{"compound": "Ir self-diffusion along the coincidence interface of Ir(111) with Ti-terminated TiN(111)", "system": "matched at 16:13 surface cells, rotated by 13.9°, TiN strained by 0.8% and 0.8%", "method": "r²SCAN", "remark": "this method missed its lab check; an idealized interface", "formation energy of the Ir self-interstitial [eV]": 4.71}